Computed values

Crystal  Case  Method  Result
product complex of the gas-phase ligand exchange MoCp2Cl2 + AlH3 → MoHCp2Cl + AlH2Cl  singlet  ωB97X-D3(BJ)  entropy difference ΔS vs. free reactants (298 K, 1 bar) -162.2 J/(mol K); length of the additional Cl-Al bond between the two reactants 2.31 Å; MBO of the extra Cl–Al bond between the two reactants 0.59; Hirshfeld fragment charge (first reactant) 0.16 e
complex of In(SiH3)Cl2 with SiH3Cl resulting from gas-phase silyl group transfer between InCl3 and Si2H6  singlet  ωB97X-D3(BJ)  entropy difference ΔS vs. free reactants (298 K, 1 bar) -126.3 J/(mol K); Hirshfeld fragment charge (first reactant) -0.19 e
product complex of the gas-phase ligand exchange Ru(Me-amd)2(CO)2 + Si2H6 → RuH(Me-amd)(CO)2 + CH3NC(CH3)N(CH3)SiH2SiH3  singlet; Me-amd: N,N'-dimethylacetamidinate  ωB97X-D3(BJ)  entropy difference ΔS vs. free reactants (298 K, 1 bar) -195.5 J/(mol K); length of the additional Ru-Si bond between the two reactants 2.67 Å; MBO of the extra Ru–Si bond between the two reactants 0.34; length of the additional Ru-H bond between the two reactants 1.77 Å; MBO of the extra Ru–H bond between the two reactants 0.34; Hirshfeld fragment charge (first reactant) 0.11 e
an intermediate of the gas-phase ligand exchange Ru(Me-amd)2(CO)2 + AlH3 → RuH(Me-amd)(CO)2 + AlH2(Me-amd)  singlet, with both the old and the new bonds; Me-amd: N,N'-dimethylacetamidinate  ωB97X-D3(BJ)  entropy difference ΔS vs. free reactants (298 K, 1 bar) -185.4 J/(mol K); length of the additional Ru-Al bond between the two reactants 2.80 Å; MBO of the extra Ru–Al bond between the two reactants 0.34; Hirshfeld fragment charge (first reactant) 0.18 e
the reactant complex of the gas-phase reaction MoCl5 + B(OH)(OSiH3)2 → Mo(OB(OSiH3)2)Cl4 + HCl  doublet; second reactant: a molecular model of boron's hydroxyl; surface modeled: silica  ωB97X-D3(BJ)  entropy difference ΔS vs. free reactants (298 K, 1 bar) -178.1 J/(mol K); Hirshfeld fragment charge (first reactant) -0.10 e; net unpaired spin population on the atoms from the first reactant 0.98
an intermediate of the gas-phase oxidative addition Pt(PF3)3 + H2 → PtH2(PF3)3  singlet, with both the old and the new bonds  ωB97X-D3(BJ)  entropy difference ΔS vs. free reactants (298 K, 1 bar) -97.2 J/(mol K); Hirshfeld fragment charge (first reactant) -0.04 e
reactant complex of the gas-phase reaction HfCp2Cl2 + SiF(OH)(OSiH3)2 → Hf(OSiF(OSiH3)2)CpCl2 + CpH  singlet; second reactant: a molecular model of a silanol beside a fluoride; surface modeled: silica  ωB97X-D3(BJ)  entropy difference ΔS vs. free reactants (298 K, 1 bar) -200.3 J/(mol K); Hirshfeld fragment charge (first reactant) 0.10 e
reactant complex of the gas-phase abstraction Rh(acac)(cod) + H → Rh(CH3C(O)CHC(CH2)O)(cod) + H2  doublet; acac: acetylacetonate, cod: 1,5-cyclooctadiene  ωB97X-D3(BJ)  entropy difference ΔS vs. free reactants (298 K, 1 bar) -84.7 J/(mol K); length of the additional Rh-H bond between the two reactants 1.54 Å; MBO of the extra Rh–H bond between the two reactants 0.93; Hirshfeld fragment charge (first reactant) 0.10 e; net unpaired spin population on the atoms from the first reactant 0.99
the reactant complex of the gas-phase abstraction SiH3N(CH3)2 + Cl → SiH2N(CH3)2 + HCl  doublet  ωB97X-D3(BJ)  entropy difference ΔS vs. free reactants (298 K, 1 bar) -121.2 J/(mol K); length of the additional N-Cl bond between the two reactants 2.40 Å; MBO of the extra N–Cl bond between the two reactants 0.41; length of the additional Si-Cl bond between the two reactants 2.95 Å; MBO of the extra Si–Cl bond between the two reactants 0.14; Hirshfeld fragment charge (first reactant) 0.26 e
intermediate of the gas-phase ligand exchange Ru(Me-amd)2(CO)2 + Si2H6 → RuH(Me-amd)(CO)2 + CH3NC(CH3)N(CH3)SiH2SiH3  singlet, with both the old and the new bonds; Me-amd: N,N'-dimethylacetamidinate  ωB97X-D3(BJ)  entropy difference ΔS vs. free reactants (298 K, 1 bar) -208.9 J/(mol K); length of the additional Ru-Si bond between the two reactants 2.71 Å; MBO of the extra Ru–Si bond between the two reactants 0.36; Hirshfeld fragment charge (first reactant) 0.24 e
intermediate of the gas-phase oxidative addition Ru(cymene) + H2 → RuH2(cymene)  triplet, with both the old and the new bonds; cymene: p-cymene  ωB97X-D3(BJ) (ωB97X-V for some structures)  entropy difference ΔS vs. free reactants (298 K, 1 bar) -108.5 J/(mol K)
reactant adduct in the vapor-phase ligand-exchange step WCl6 + AlI3 → WCl5I + AlClI2  singlet  ωB97X-D3(BJ)  entropy difference ΔS vs. free reactants (298 K, 1 bar) -160.0 J/(mol K); Hirshfeld fragment charge (first reactant) 0.32 e